wurtzite AlAs(10-10), 14.0 Å film; DFT (PBE); nearest-neighbor distance averaged over all atoms: 2.453 angstrom; distance between the top and bottom atomic planes of the slab: 12.19 angstrom; minimum nearest-neighbour distance: 2.377 angstrom
BaZrO2(11-20) (space group R3m), 7.5 Å film; DFT (PBE); nearest-neighbor distance averaged over all atoms: 2.133 angstrom; distance between the top and bottom atomic planes of the slab: 6.536 angstrom; minimum nearest-neighbour distance: 1.932 angstrom
TiPdSi2(010) (space group Pmc2_1), 4.8 Å film; DFT (PBEsol); nearest-neighbor distance averaged over all atoms: 2.412 angstrom; distance between the top and bottom atomic planes of the slab: 3.968 angstrom; minimum nearest-neighbour distance: 2.351 angstrom
ZrSnS4 (space group C2/m), sheet, 2 layers; rev-vdW-DF2; nearest-neighbor distance averaged over all atoms: 2.566 angstrom; vertical distance between the top and bottom atoms: 8.826 angstrom; mean layer spacing: 5.878 angstrom
Si2N2O, (010) film, about 8 Å thick, with As for the outermost N; DFT (PBEsol); nearest-neighbor distance averaged over all atoms: 1.720 angstrom; vertical distance between the top and bottom atoms: 8.695 angstrom; substituent–host nearest-neighbor distance in the film: 2.191 angstrom
3R-MoSe2 (space group R3m), sheet, 1 layer; rev-vdW-DF2; nearest-neighbor distance averaged over all atoms: 2.537 angstrom; vertical distance between the top and bottom atoms: 3.353 angstrom; lattice constant a: 3.299 angstrom
WMoSe3Te (space group P2/m), sheet, 2 layers; PBE+D3(BJ); nearest-neighbor distance averaged over all atoms: 2.562 angstrom; vertical distance between the top and bottom atoms: 10.12 angstrom; mean layer spacing: 6.686 angstrom
TiMoN2(10-10) (space group P-3m1), 12.2 Å film; DFT (LDA); nearest-neighbor distance averaged over all atoms: 2.071 angstrom; distance between the top and bottom atomic planes of the slab: 10.94 angstrom; minimum nearest-neighbour distance: 1.963 angstrom
TaGa2Al, (100) film, about 8 Å thick, with Tl for the outermost Al; DFT (PBEsol); nearest-neighbor distance averaged over all atoms: 2.721 angstrom; vertical distance between the top and bottom atoms: 6.650 angstrom; substituent–host nearest-neighbor distance in the film: 2.967 angstrom
bcc W(111), 16.4 Å film; DFT (PBEsol); nearest-neighbor distance averaged over all atoms: 2.639 angstrom; distance between the top and bottom atomic planes of the slab: 14.93 angstrom; minimum nearest-neighbour distance: 2.482 angstrom
GdRuPdSi2 (space group I-4m2), (100) surface, 8.2 Å film; DFT (PBE); nearest-neighbor distance averaged over all atoms: 2.519 angstrom; distance between the top and bottom atomic planes of the slab: 6.359 angstrom; minimum nearest-neighbour distance: 2.357 angstrom
LiBGeO4 (space group I-4), (100) surface, 6.8 Å film; DFT (PBEsol); nearest-neighbor distance averaged over all atoms: 1.601 angstrom; distance between the top and bottom atomic planes of the slab: 5.233 angstrom; minimum nearest-neighbour distance: 1.352 angstrom